First-principles data

Task: estimate the DFT-PBEsol result for CaCu2O4 [Ccce].
Answer: volume 12.5 Å3/atom

Q: What does r²SCAN+rVV10 give for Cs2AuF [Pnma, no. 62]?
A: The volume is 34.2 Å3/atom.